Simulation summary

Fe_6/TiN(100) (clean surface) (lowest heaped or upright form) was studied in r2SCAN+rVV10, where its shortest Fe-Fe bond length in the cluster equals 2.33 angstrom, its d_min to surface N equals 1.89 angstrom, its cluster net charge from Bader analysis equals 0.15 e, its cluster-projected net spin moment, Hirshfeld scheme equals 18.1 μ_B and its energy to detach the cluster from the support with its shape held frozen (positive if bound) equals 8.30 eV. Within r2SCAN+rVV10, Fe_4 cluster on monolayer WSe₂ (lowest flat-lying form) (remark: the flat form isn't level) is found to have a shortest Fe-Fe bond length in the cluster of 2.29 angstrom, a d_min to surface Se of 2.34 angstrom, a cluster net charge from Bader analysis of 0.85 e, a cluster-projected net spin moment, Hirshfeld scheme of 12.1 μ_B and an energy to detach the cluster from the support with its shape held frozen (positive if bound) of 2.22 eV. Within r2SCAN+rVV10, Fe_5 on clean monoclinic HfO₂(-111) (lowest heaped or upright form) is found to have a shortest Fe-Fe bond length in the cluster of 2.26 angstrom, a d_min to surface O of 1.94 angstrom, a cluster net charge from Bader analysis of 0.67 e, a cluster-projected net spin moment, Hirshfeld scheme of 14.4 μ_B and an energy to detach the cluster from the support with its shape held frozen (positive if bound) of 5.32 eV.